Compound & Space group & Case & Method & Computed band gap [eV] \\
\hline
Zn$_{2}$SrF$_{6}$ (010) surface & No. 12 & film 4.0 angstroms in thickness & GGA-PBEsol & 4.6 \\
AlCu$_{7}$ & No. 166 & - & HSE & 0.0 \\
Sr$_{6}$AsPSb$_{2}$ & No. 25 & - & r2SCAN+D3(BJ) & 1.2 \\
Al$_{4}$P$_{2}$BiAs & No. 82 & - & DFT-LDA & 0.9 \\